Simulation summary

orthorhombic Al₂MgBaSi (Imm2), neutral V_Ba center, 25-atom cell, from the pure elements by r2SCAN meta-GGA → ΔEf 2.9 eV
monoclinic AlIn₅As₃Sb₃ (Pm), neutral Hᵢ center, 24-atom cell, from the pure elements by r²SCAN+D3(BJ)-ATM → ΔEf 1.2 eV